| Crystal | Space group | Case | Functional | Result |
|---|---|---|---|---|
| (11-20)-oriented Zr$_{4}$CN$_{3}$ surface | P-3m1 | 6.4 Å thick film | DFT (PBEsol) | near-Fermi-level density of states (DOS, window half-width ≈ 0.2 eV) 0.666 states/eV per atom |
| Ba$_{2}$SrAu$_{6}$ | P6/mmm | - | WC | near-Fermi-level density of states (DOS, window half-width ≈ 0.2 eV) 0.325 states/eV per atom |
| Ni2AgCuAl6 | P3m1 | (11-20) surface, 8.2 Å film | r2SCAN meta-GGA | near-Fermi-level density of states (DOS, window half-width ≈ 0.2 eV) 0.308 states/eV per atom |
| MgZrRhZn | F-43m | - | r2SCAN-L | near-Fermi-level density of states (DOS, window half-width ≈ 0.2 eV) 0.691 states/eV per atom; average band velocity magnitude at E$_{F}$ 4.173 10⁵ m/s |
| (100)-oriented Mn$_{3}$B$_{4}$ surface | Immm | 7.3 Å thick film | r2SCAN meta-GGA | near-Fermi-level density of states (DOS, window half-width ≈ 0.2 eV) 0.338 states/eV per atom; spin polarisation of the electronic states near the Fermi level -18.73 %; maximum local spin moment 3.709 μ_B |
| GeSiC$_{2}$ | Ama2 | - | DFT-LDA | near-Fermi-level density of states (DOS, window half-width ≈ 0.2 eV) 0.283 states/eV per atom |
| VTiSi$_{4}$ | F222 | - | HSE06 hybrid DFT | near-Fermi-level density of states (DOS, window half-width ≈ 0.2 eV) 0.226 states/eV per atom |
| Hf$_{3}$Ti$_{2}$C$_{2}$N$_{3}$ | Imm2 | - | HSE12 | near-Fermi-level density of states (DOS, window half-width ≈ 0.2 eV) 0.225 states/eV per atom |